DFT results

h-BN [P63/mmc], B on N's site next to B on N's site, at the measured lattice, charge +1, spin 1/2, about Cs symmetry, nucleus: B with 2 N at 1.41 to 1.42 Å and 1 B at 1.62 Å, 1.62 Å from the atom with the most spin, mean of 2 alike
functional: r2SCAN on HSE06 geometries
quadrupole coupling eQVzz/h of ¹¹B: 4.32 MHz
net spin on the atom (in its Voronoi cell): -0.004 electrons